First-principles data

- monoclinic HfGe2F8(100) surface (C2/m), top layer Ge, then 3 F, from the bulk band edges: r2SCAN+rVV10 electron affinity 2.43 eV
- monoclinic Ca3V2O8(201) surface (C2/m), top layer O, then 2 O, from the bulk band edges: HSE06 electron affinity 2.88 eV
- rhombohedral AgV(SO4)2(10-11) surface (R-3), top layer a half layer of VO2, then O, from the bulk band edges: r2SCAN+U electron affinity 5.32 eV
- hexagonal Na2OsO4(10-10) surface (P-62m), top layer O, then O and NaOs, from the bulk band edges: HSE06 electron affinity 4.92 eV
- La2Zn2O5 (Pnma), (100) surface, ending in 2 O over O, from the bulk band edges: r²SCAN electron affinity 2.15 eV
- tetragonal EuBi2O4Br(114) surface (P4/mmm), top layer BiO2, then EuBr, from the bulk band edges: HSE06 electron affinity 3.83 eV
- Mg2SnO4 (P4122), (100) surface, ending in half a plane of O over half a plane of Mg, half a plane of O and MgSn, from the bulk band edges: r²SCAN electron affinity 3.03 eV
- Li2ZrF6 (P-31m), (10-10) surface, ending in LiF2 over ZrF2, from the bulk band edges: HSE06 electron affinity 1.45 eV